An O_N-Li_Ga pair in alpha-gallium mononitride (charge +1, spin 1, about C1 symmetry, nucleus: Li with 1 O at 1.91 Å and 3 N at 1.94 to 2.31 Å, part of the defect, 2.23 Å from the atom with the most spin) was studied in DD-PBE0 on HSE06 geometries, where its isotropic ⁷Li hyperfine coupling a equals -4.34 MHz, its axial ⁷Li hyperfine coupling b (A∥ = a + 2b) equals -1.38 MHz, its quadrupole coupling eQVzz/h of ⁷Li equals 0.29 MHz and its net spin on the atom (in its Voronoi cell) equals 0.062 electrons.
Within r2SCAN on HSE06 geometries, Hf on Al's site next to Li on Al's site in wurtzite AlN [P63mc] (charge 0, spin 1/2, about C1 symmetry, nucleus: Li with 4 N at 1.92 to 2.26 Å, part of the defect, 2.26 Å from the atom with the most spin) is found to have an isotropic ⁷Li hyperfine coupling a of -6.61 MHz, an axial ⁷Li hyperfine coupling b (A∥ = a + 2b) of 3.26 MHz, a quadrupole coupling eQVzz/h of ⁷Li of -0.31 MHz and a net spin on the atom (in its Voronoi cell) of 0.029 electrons.
Within hybrid DFT (HSE06), a Sn_Ga-Li_Zn pair in indium gallium zinc oxide [P2/m, No. 10] (Ga and Zn ordered in rows, charge +1, spin 1/2, about C1 symmetry, nucleus: Li with 4 O at 1.91 to 2.14 Å, part of the defect, 2.14 Å from the atom with the most spin) is found to have an isotropic ⁷Li hyperfine coupling a of -2.59 MHz, an axial ⁷Li hyperfine coupling b (A∥ = a + 2b) of 2.15 MHz, a quadrupole coupling eQVzz/h of ⁷Li of -0.16 MHz, a net spin on the atom (in its Voronoi cell) of -0.004 electrons and a net p spin on the atom (in its PAW sphere) of -0.001 electrons.
A Li_i-Ca_Hf pair in baddeleyite-type hafnium(IV) oxide (charge 0, spin 1/2, about C1 symmetry, nucleus: Li with 4 O at 1.88 to 1.99 Å, 1 Ca at 2.34 Å and 1 Hf at 2.61 Å, part of the defect, 3.93 Å from the atom with the most spin) was studied in hybrid DFT (HSE06) (remark: this charge is never the stable one), where its isotropic ⁷Li hyperfine coupling a equals -0.12 MHz, its axial ⁷Li hyperfine coupling b (A∥ = a + 2b) equals 0.37 MHz, its quadrupole coupling eQVzz/h of ⁷Li equals -0.45 MHz, its field-gradient asymmetry η equals 0.30 and its net spin on the atom (in its Voronoi cell) equals 0.000 electrons.
Within PBEsol on HSE06 geometries, Li on Mg's site next to N on O's site in MgO [Fm-3m] (charge +1, spin 1/2, about C1 symmetry, nucleus: Li with 1 N at 1.90 Å and 5 O at 1.92 to 2.30 Å, part of the defect, 1.9 Å from the atom with the most spin) (remark: this charge is never the stable one) is found to have an isotropic ⁷Li hyperfine coupling a of -1.97 MHz, an axial ⁷Li hyperfine coupling b (A∥ = a + 2b) of 2.34 MHz, a quadrupole coupling eQVzz/h of ⁷Li of 0.19 MHz and a net spin on the atom (in its Voronoi cell) of -0.002 electrons.
A N_O-Li_Ga pair in β-gallium sesquioxide (charge +1, spin 1, on the Ga site with 4 O at a mean 1.84 Å and the O site with 3 Ga at a mean 1.91 Å, about C1 symmetry, nucleus: Li with 3 O at 1.76 to 1.92 Å and 1 N at 2.36 Å, part of the defect, 2.36 Å from the atom with the most spin) was studied in PBEsol on HSE06 geometries, where its isotropic ⁷Li hyperfine coupling a equals 2.40 MHz, its axial ⁷Li hyperfine coupling b (A∥ = a + 2b) equals 1.94 MHz, its quadrupole coupling eQVzz/h of ⁷Li equals 0.41 MHz and its net spin on the atom (in its Voronoi cell) equals 0.012 electrons.
Cu on Zn's site next to Li on Zn's site in wurtzite ZnO [P63mc] (charge -1, spin 1/2, about Cs symmetry, nucleus: Li with 4 O at 1.96 to 2.03 Å, part of the defect, 3.12 Å from the atom with the most spin) was studied in DD-PBE0 on HSE06 geometries, where its isotropic ⁷Li hyperfine coupling a equals 0.04 MHz, its axial ⁷Li hyperfine coupling b (A∥ = a + 2b) equals 1.01 MHz, its quadrupole coupling eQVzz/h of ⁷Li equals -0.03 MHz and its net spin on the atom (in its Voronoi cell) equals 0.001 electrons.